## SrCuScS3 in Cmcm, Mg on Sc's site, in the growth that favours it most
r²SCAN with HSE06 band edges results
formation energy with the Fermi level at midgap: 0.00 eV

## cubic Laves phase LaPt2, (100) face, terminated by a half-occupied layer of La, with 2 Pt beneath
r2SCAN meta-GGA results
mean in-plane tensile surface stress: 1.4 N/m

## 2H-WS2 in P63/mmc, O on S's site, in the growth that favours it most
r²SCAN+rVV10 with HSE06 band edges results
E_f(q = 0, EF = E_VBM): 0.45 eV

## LaLuxSc1−xO3 (x = 0.875) in Pnma, random-alloy phase
r2SCAN meta-GGA results
mean nearest-neighbour Lu–O distance: 2.21 angstrom
mean nearest-neighbour Sc–O distance: 2.14 angstrom